Crystal & Symmetry & System & Functional & Remark & Result \\
\hline
m-hafnium oxide & - & (H$_{\mathrm{i}}$ + W$_{\mathrm{Hf}}$) complex, charge -1, spin 1, about C1 symmetry, nucleus: W with 1 H at 1.64 Å and 7 O at 2.01 to 2.67 Å, part of the defect and with the most spin & r2SCAN on HSE06 geometries & - & net spin on the atom (in its Voronoi cell) 1.427 electrons \\
wurtzite AlN (0001) slab model (space group P63mc, 7 cation layers, no substrate) & - & 2×2 lateral cell, 3 adsorbed OH⁻ on the positive polar face and 3 H⁺ on the negative one, 1 Sc on Al sites per 33 Å² in the central layers of the film & LDA on r2SCAN+rVV10 geometries & not checked against measurements; sensitive to the arrangement of H; its sign can depend on which middle layer the dopants took & change on doping in the vacuum-level step (polarization's positive face minus polarization's negative face) -0.07 eV \\
wurtzite ZnO & P63mc & Rh on Zn's site, charge 0, spin 3/2, about C3v symmetry, nucleus: O with 4 Zn at 1.96 to 1.98 Å, 5.01 Å from the atom with the most spin, mean of 6 alike & PBEsol on HSE06 geometries & the sign means little, as η is near 1 & quadrupole coupling eQVzz/h of ¹⁷O 0.13 MHz \\
C on O's site with added F near the interface of amorphous HfO2 on amorphous InGaZnO4 & - & 6.1 Å into the amorphous InGaZnO4 from interface 1 & TASK & one site in one model; shallow levels aren't counted; includes a wider rearrangement of the stack & stable charge across the gap of amorphous InGaZnO4 5 e \\
alpha-quartz SiO2 & P3221 & C on O's site next to S on O's site, charge +1, spin 1/2, about C1 symmetry, nucleus: C with 1 S at 1.76 Å and 2 Si at 1.86 Å, part of the defect and with the most spin & r2SCAN on HSE06 geometries & in a test radical the isotropic part was over 25% off the all-electron value & isotropic ¹³C hyperfine coupling a 137 MHz; axial ¹³C hyperfine coupling b (A∥ = a + 2b) 69.5 MHz \\
pristine copper (111) substrate & - & B atom (in B2H5; bonded to 4 H and B) of the adsorbed product of the step B2H6 → H* + B2H5* (B2H6 dissociates at its B-H bond), surface concentration Γ = 1.14 nm⁻² & r2SCAN ΔSCF on r2SCAN+rVV10 geometries & not checked against measurements; the product may have lower forms & core-level B 1s binding-energy shift (relative to B bonded to 4 H and B in gaseous B2H6, after adding the adsorbate-free surface's work function) -3.12 eV; initial-state part of the B 1s shift (relative to B bonded to 4 H and B in gaseous B2H6, after adding the adsorbate-free surface's work function) 0.30 eV; final-state (screening) part of the B 1s shift (relative to B bonded to 4 H and B in gaseous B2H6, after adding the adsorbate-free surface's work function) -3.42 eV \\
HZO & Pc, No. 7 & (W$_{\mathrm{Hf}}$ + Al$_{\mathrm{Hf}}$) complex, polar orthorhombic phase, Hf and Zr in alternate (001) planes, charge -1, spin 1, about C1 symmetry, nucleus: Zr with 7 O at 2.09 to 2.29 Å, 3.38 Å from the atom with the most spin & HSE06 & hardly checked against measurements for such a metal; the isotropic part is numerically unsure by about 3 MHz; the isotropic part lacks core polarization & principal ⁹¹Zr hyperfine value (smallest in size) -5.65 MHz; principal ⁹¹Zr hyperfine value (middle in size) -6.27 MHz; principal ⁹¹Zr hyperfine value (largest in size) -7.59 MHz \\
indium gallium oxide (amorphous, 1 In per 5 Ga) & - & O atom (bonded to 1 In and 2 Ga; 2.78 Å from the defect) at interstitial H (charge -1; as H on metal; nearest metals Ga at 1.5 Å, Ga at 2.3 Å, Ga at 2.9 Å, Ga at 3.3 Å and In at 3.4 Å) & r²SCAN & such values missed their lab check; a learned potential made the glass; usually not the lowest form at this charge & quadrupole coupling C_Q of ¹⁷O 5.03 MHz; field-gradient asymmetry η 0.32 \\
adsorbed Ir(C$_2$H$_4$) on Ir(111) with preadsorbed N at 5.8 atoms/nm² & - & simulation cell of 1.03 nm² in the surface plane & rev-vdW-DF2 & - & shortest bond from adsorbate Ir to surface Ir 2.64 Å; longest Ir-C bond length within the adsorbate 2.15 Å; C-H bond length within the adsorbate 1.09 Å; C-C bond length within the adsorbate 1.42 Å \\
silicon (100) surface in the 2×1 reconstruction with one hydrogen atom at each end of every dimer & - & etch step (*Si)2(*SiH)SiH + H2O2(g) → (*Si)(*SiH)SiH(OH) + *Si(OH) (H2O2 breaking the Si-Si back bond; doped with As; As in place of a subsurface Si, two bonds from the site), periodic slab with a lateral area of 1.18 nm² & r2SCAN+rVV10 & for very heavy doping, and the dopant's effect is uncertain by about 0.1 eV; its k-points omit Γ, so the gap may be too wide; other bonds change too & calculated gap of the thin slab with its surface states (after the step, with any gaseous product gone) 0.11 eV \\
m-zirconia & - & Fe$_{\mathrm{i}}$, orientation-averaged, defect charge +3, spin moment 3 μ$_B$, concentration 1·10²⁰ cm⁻³, neglecting scattering by free electrons and holes & PBEsol (partly with r2SCAN force constants) + T-matrix and Boltzmann transport & the same calculation in r2SCAN missed its lab check on dopants that give free carriers; the defect's scattering is probably a little low; leaves out scattering by the defect's spin or reorientation; the host's anharmonic force constants fit less well than usual & lattice thermal conductivity at 300 K (free paths limited by boundaries to 20 nm) 4.38 W/(m K); lattice thermal conductivity at 300 K (free paths limited by boundaries to 100 nm) 6.17 W/(m K); lattice thermal conductivity at 300 K (free paths limited by boundaries to 1000 nm) 8.01 W/(m K) \\
the reaction RuCp2* → Ru(Cp)* + (Cp)* on Ru(0001) precovered with 10.1 O per nm² & - & 1.59 nm² cell & RPBE//rev-vdW-DF2 & DFT didn't follow the whole path; the reactant is unbound in this method, so this means little & activation barrier from the adsorbed reactant 2.37 eV \\